Computed values

At the r2SCAN on HSE06 geometries level, interstitial H next to interstitial H in wurtzite AlN [P63mc] (charge -1, spin 1/2, about C3v symmetry, nucleus: Al with 4 N at 1.84 to 1.91 Å, 3.97 Å from the atom with the most spin, mean of 3 alike) (remark: this charge is never the stable one) shows a ²⁷Al quadrupolar coupling constant of 2.73 MHz and an integrated spin magnetization in the atom's Voronoi volume of 0.016 electrons.
At the DD-PBE0 on HSE06 geometries level, substitutional Sb on the Al site in alpha-Al2O3 (charge -3, spin 1/2, about C1 symmetry, nucleus: Al with 6 O at 1.86 to 2.06 Å, 2.75 Å from the atom with the most spin) (remark: this charge is never the stable one) shows a ²⁷Al quadrupolar coupling constant of 4.31 MHz and an integrated spin magnetization in the atom's Voronoi volume of 0.092 electrons.